Simulation summary

compound & system & method & remark & vacancy-hop activation energy relative to Ta self-diffusion (migration barrier difference minus binding energy) [eV] \\
\hline
copper in place of an tantalum atom in amorphous Ni$_{50}$Ta$_{50}$ & mean value over the sites sampled & RPBE on r2SCAN geometries & the same calculation in r2SCAN missed its lab check; a learned potential made the glass; only 2 sites gave a value; sites were chosen for an easy hop of the host's atom & 0.35 \\
Ru on Ta's site in amorphous Ta50N32O18 & mean over sites & PBEsol on r2SCAN geometries & not checked against measurements; a learned potential made the glass; the electronic state varies in some hops; some hops differ from the host atom's; sites were chosen for an easy hop of the host's atom & 0.68 \\
gold in place of an tantalum atom in amorphous Ta$_4$N$_5$ & mean value over the sites sampled & PBEsol on r2SCAN geometries & not checked against measurements; a learned potential made the glass; some hops differ from the host atom's; only 1 site gave a value; sites were chosen for an easy hop of the host's atom & 0.83 \\
copper in place of an tantalum atom in amorphous Ta$_{50}$C$_{25}$N$_{25}$ & mean value over the sites sampled & PBEsol on r2SCAN geometries & not checked against measurements; a learned potential made the glass; some hops differ from the host atom's; only 1 site gave a value; sites were chosen for an easy hop of the host's atom & -0.32 \\
V substituted at the Ta position in non-crystalline Ru$_{50}$Ta$_{50}$ & mean value over the sites sampled & PBEsol on r2SCAN geometries & the same calculation in r2SCAN missed its lab check; a learned potential made the glass; only 1 site gave a value; sites were chosen for an easy hop of the host's atom & -0.45 \\
aluminum in place of an tantalum atom in amorphous Cu$_{50}$Ta$_{50}$ & mean value over the sites sampled & PBEsol on r2SCAN geometries & the same calculation in r2SCAN missed its lab check; a learned potential made the glass; only 2 sites gave a value; sites were chosen for an easy hop of the host's atom & -0.18 \\
Cu on Ta's site in amorphous Cu50Ta50 & mean over sites & PBEsol on r2SCAN geometries & the same calculation in r2SCAN missed its lab check; a learned potential made the glass; only 2 sites gave a value; sites were chosen for an easy hop of the host's atom & 0.27 \\
Ir on Ta's site in amorphous Ir45Ta55 & mean over sites & r2SCAN meta-GGA & this method missed its lab check; a learned potential made the glass; only 2 sites gave a value; sites were chosen for an easy hop of the host's atom & 1.00 \\
silicon in place of an tantalum atom in amorphous Ta$_{50}$Si$_{20}$N$_{30}$ & mean value over the sites sampled & RPBE on r2SCAN geometries & not checked against measurements; a learned potential made the glass; some hops differ from the host atom's; some hops end in hardly any well; only 2 sites gave a value; sites were chosen for an easy hop of the host's atom & -1.27 \\
Ir on Ta's site in amorphous Ta2N & mean over sites & r2SCAN meta-GGA & not checked against measurements; a learned potential made the glass; other atoms move most in some hops; some hops don't start from their lowest state; some hops differ from the host atom's; only 2 sites gave a value; sites were chosen for an easy hop of the host's atom & -0.87 \\
Ag on Ta's site in amorphous TaB2 & mean over sites & PBEsol on r2SCAN geometries & not checked against measurements; a learned potential made the glass; some hops end in hardly any well; some hops differ from the host atom's; sites were chosen for an easy hop of the host's atom & -1.99 \\
copper in place of an tantalum atom in amorphous TaB$_2$ & mean value over the sites sampled & PBEsol on r2SCAN geometries & not checked against measurements; a learned potential made the glass; some hops end in hardly any well; some hops differ from the host atom's; sites were chosen for an easy hop of the host's atom & -1.46 \\
Nb on Ta's site in amorphous Ru50Ta50 & mean over sites & PBEsol on r2SCAN geometries & the same calculation in r2SCAN missed its lab check; a learned potential made the glass; only 2 sites gave a value; sites were chosen for an easy hop of the host's atom & -0.04 \\
sodium in place of an tantalum atom in amorphous TaC & mean value over the sites sampled & r2SCAN meta-GGA & not checked against measurements; a learned potential made the glass; some hops end in hardly any well; some hops differ from the host atom's; only 2 sites gave a value; sites were chosen for an easy hop of the host's atom & -1.07 \\
silver in place of an tantalum atom in amorphous Ta$_{50}$N$_{32}$O$_{18}$ & mean value over the sites sampled & r2SCAN meta-GGA & not checked against measurements; a learned potential made the glass; some hops differ from the host atom's; only 2 sites gave a value; sites were chosen for an easy hop of the host's atom & -0.80 \\
titanium in place of an tantalum atom in amorphous Cu$_{50}$Ta$_{50}$ & mean value over the sites sampled & r2SCAN meta-GGA & this method missed its lab check; a learned potential made the glass; only 2 sites gave a value; sites were chosen for an easy hop of the host's atom & -0.32 \\
Cu on Ta's site in amorphous Ru50Ta50 & mean over sites & r2SCAN meta-GGA & this method missed its lab check; a learned potential made the glass; only 2 sites gave a value; sites were chosen for an easy hop of the host's atom & -0.30 \\
Y on Ta's site in amorphous Ru50Ta50 & mean over sites & PBEsol on r2SCAN geometries & the same calculation in r2SCAN missed its lab check; a learned potential made the glass; only 1 site gave a value; sites were chosen for an easy hop of the host's atom & -1.05 \\
aluminum in place of an tantalum atom in amorphous Ir$_{45}$Ta$_{55}$ & mean value over the sites sampled & PBEsol on r2SCAN geometries & the same calculation in r2SCAN missed its lab check; a learned potential made the glass; only 2 sites gave a value; sites were chosen for an easy hop of the host's atom & -0.03 \\
gold in place of an tantalum atom in amorphous TaC & mean value over the sites sampled & PBEsol on r2SCAN geometries & not checked against measurements; a learned potential made the glass; some hops end in hardly any well; some hops differ from the host atom's; other atoms move most in some hops; some hops don't start from their lowest state; only 2 sites gave a value; sites were chosen for an easy hop of the host's atom & -1.94 \\